## VSn2 in #181, uniaxial [0001] strain of +3.6%, laterally clamped
PW91 results
magnetization M: 0.24 μB per atom

## AlInC3N6 in #161, in the InGaC3N6 lattice
GGA-PBEsol results
harmonic average of the effective mass of holes over crystal directions: 1.528 m0

## Sr3SnTiO7 in #107
GGA-PBEsol results
ΔH_f: -2.82 eV/atom

## 19H-SiC, (10-10) plane strained biaxially by +2%, remaining dimensions unchanged
Vashishta (force field) results
ΔE vs. the undeformed cell: 13.07 meV per atom
mean in-plane normal stress in the tension-positive convention: 9.446 GPa

## HfTiO4 in C2/m, +3% biaxial strain in the (010) plane
GGA-PBE results
remark: doubtful
shortest center-to-vertex distance in the O coordination polyhedron: 1.931 Å

## BaTiTe3 in #194
GGA-PBE results
ΔH_f: -1.08 eV/atom

## Sc2Y in #166
PET-MAD-S 1.6 (machine-learned potential) results
ΔH_f: 0.06 eV/atom

## Sn3SeTe2 in #164, under 2 GPa
GGA-PBEsol results
lowest ω_opt(Γ) (< 0 if imaginary): 54.23 1/cm